Simulation summary

| Formula | Space group | System | Theory | Result |
|---|---|---|---|---|
| ZrSnO3 | R-3, no. 148 | Cd_{i} | the study of a defect (r2SCAN+rVV10, against HSE06's band edges) | defect's formation energy in mid-gap, under the growth that favours it 0.95 eV; interstitial's formation energy in mid-gap, from its element 0.95 eV |
| marcasite-type RuTe2 | - | H_{i} | the study of a defect (r2SCAN, against HSE06's band edges) | defect's formation energy in mid-gap, under the growth that favours it 1.69 eV |
| 2H-WS2 | P6_3/mmc, no. 194 | Br_{S} | the study of a defect (r2SCAN+rVV10, against HSE06's band edges) | defect's formation energy in mid-gap, under the growth that favours it 1.65 eV |
| ordered Ga0.5Al0.5As0.5P0.5 | R3m, no. 160 | Co_{Al} | the study of a defect (r2SCAN, against HSE06's band edges) | defect's formation energy in mid-gap, under the growth that favours it 1.32 eV |
| Al2SiTe | I-42d, no. 122 | Cd_{i} | the study of a defect (r2SCAN, against HSE06's band edges) | defect's formation energy in mid-gap, under the growth that favours it 2.48 eV; interstitial's formation energy in mid-gap, from its element 2.15 eV |
| In4SnSe4 | Pa-3 | interstitial Cl | the study of a defect (r2SCAN, against HSE06's band edges) | defect's formation energy in mid-gap, under the growth that favours it 0.69 eV; interstitial's formation energy in mid-gap, from its element -1.01 eV |
| α-PtO2 | P-3m1, no. 164 | Cr_{Pt} | the study of a defect (r2SCAN+rVV10, against HSE06's band edges) | defect's formation energy in mid-gap, under the growth that favours it 1.06 eV |
| Bi24V2O41 | P222 | Pb on Bi's site | the study of a defect (r2SCAN, against HSE06's band edges) | defect's formation energy in mid-gap, under the growth that favours it 0.09 eV |